Calculated properties

rVV10 run on 1T-zirconium ditelluride [#164] finished: DOS at the Fermi level = 0.315 states/eV per atom, mean magnitude of the group velocity on the Fermi surface = 3.922 10⁵ m/s, Hill shear modulus = 19.64 GPa, E_Hill = 48.44 GPa, elastic stiffness constant C11 = 69.62 GPa, elastic stiffness constant C12 = 16.16 GPa
PBE run on Cr2MoCN2 [Amm2], at 4 GPa finished: DOS at the Fermi level = 0.598 states/eV per atom
LDA run on CoAs6Te2 [#189] (remark: doubtful) finished: DOS at the Fermi level = 0.589 states/eV per atom
r²SCAN run on SnGe [#216] finished: DOS at the Fermi level = 0.004 states/eV per atom
r²SCAN run on TlAgTiMg [#216] finished: DOS at the Fermi level = 0.653 states/eV per atom, mean magnitude of the group velocity on the Fermi surface = 3.030 10⁵ m/s
r²SCAN+SOC run on Zn2AsI [#187] finished: DOS at the Fermi level = 0.174 states/eV per atom, mean magnitude of the group velocity on the Fermi surface = 5.727 10⁵ m/s
r²SCAN+D3(BJ) run on TiNb [Cmmm] finished: DOS at the Fermi level = 1.601 states/eV per atom, mean magnitude of the group velocity on the Fermi surface = 3.680 10⁵ m/s
PBEsol run on GaInNAs [#156], +2.4% strain applied along the [1-100] axis finished: DOS at the Fermi level = 0.363 states/eV per atom, E(ε) − E(0) = 1.818 meV/atom, uniaxial stress (tension positive) = 1.008 GPa
PBEsol run on Cd4Sc [#87], -2% strain applied along the [001] axis finished: DOS at the Fermi level = 0.547 states/eV per atom, E(ε) − E(0) = 2.245 meV/atom, uniaxial stress (tension positive) = -1.535 GPa
PBE run on TiTaCa2O6 [#225], cell parameters taken from Sr2TaTiO6 finished: DOS at the Fermi level = 0.220 states/eV per atom
PBEsol run on WNbSi4 [#22] finished: DOS at the Fermi level = 0.487 states/eV per atom
PBEsol run on NbGe2 (niobium digermanide) [#139], starting from the Immm structure finished: DOS at the Fermi level = 0.311 states/eV per atom, mean magnitude of the group velocity on the Fermi surface = 7.115 10⁵ m/s
PBE+D4 run on AlB2-type MgB2 [P6/mmm], +3% uniaxial strain along [1-100] finished: DOS at the Fermi level = 0.233 states/eV per atom, mean magnitude of the group velocity on the Fermi surface = 8.414 10⁵ m/s, E(ε) − E(0) = 10.70 meV/atom, uniaxial stress (tension positive) = 12.07 GPa
LDA run on Si4Ge3C [#215] finished: DOS at the Fermi level = 0.063 states/eV per atom
PBEsol run on Fe3NiN [Pm-3m] finished: DOS at the Fermi level = 1.163 states/eV per atom, spin polarisation of the electronic states near the Fermi level = -35.22 %, largest on-site spin moment = 2.248 μB
PBE run on Pd2BiAs [P-6m2], on the lattice of Pd2BiSb finished: DOS at the Fermi level = 0.569 states/eV per atom, mean magnitude of the group velocity on the Fermi surface = 6.731 10⁵ m/s
AM05 run on fluorite-type nickel disilicide finished: DOS at the Fermi level = 0.294 states/eV per atom, mean magnitude of the group velocity on the Fermi surface = 6.592 10⁵ m/s, Hill shear modulus = 54.34 GPa, E_Hill = 146.7 GPa, elastic stiffness constant C11 = 203.6 GPa, elastic stiffness constant C12 = 142.0 GPa
WC+SOC run on Cu (copper) finished: DOS at the Fermi level = 0.319 states/eV per atom, mean magnitude of the group velocity on the Fermi surface = 10.80 10⁵ m/s
PBE run on Co2Zr [#227] finished: DOS at the Fermi level = 1.274 states/eV per atom
PBE+D3(BJ) run on CuBa2S3 [#174] finished: DOS at the Fermi level = 1.627 states/eV per atom
PBE+U run on TaBiPb2O6 [#123] finished: DOS at the Fermi level = 0.175 states/eV per atom
PBE+D4 run on Mg7La [P4/mmm], +2% biaxial strain in the (001) plane, other dimensions held finished: DOS at the Fermi level = 0.497 states/eV per atom, average of the two in-plane principal stresses (tension taken as positive) = 1.455 GPa
PBEsol run on Zr4In2BO [P-3m1], at 2 GPa finished: DOS at the Fermi level = 0.439 states/eV per atom
LDA run on OsTaLi2S6 [#146] (remark: doubtful: the k-mesh, or the interpolation on it, may be too coarse) finished: DOS at the Fermi level = 0.747 states/eV per atom
rev-vdW-DF2 run on CuPbO2 [#99] finished: DOS at the Fermi level = 0.240 states/eV per atom, mean magnitude of the group velocity on the Fermi surface = 5.303 10⁵ m/s
rev-vdW-DF2 run on CuAsH4 [Cmmm], on the lattice of CuSbH4 finished: DOS at the Fermi level = 0.158 states/eV per atom
PBE run on NbTiSe4 [#65] finished: DOS at the Fermi level = 0.557 states/eV per atom
AM05 run on Ti6BSi2 [#189], +4.5% shear deformation between [1-100] and [0001] finished: DOS at the Fermi level = 0.620 states/eV per atom
r²SCAN run on BiCuH4 [#65] finished: DOS at the Fermi level = 0.178 states/eV per atom
PBE+D3(BJ) run on AuCs2SbCl6 [#123], P = 1 GPa (remark: doubtful) finished: DOS at the Fermi level = 0.167 states/eV per atom
r²SCAN run on ZrCs2F4I2 [#123], cell parameters taken from Cs2ZrF4Br2 finished: DOS at the Fermi level = 0.395 states/eV per atom
PW91 run on HfN (hafnium mononitride) [#194], +1% equibiaxial strain in (0001) finished: DOS at the Fermi level = 0.269 states/eV per atom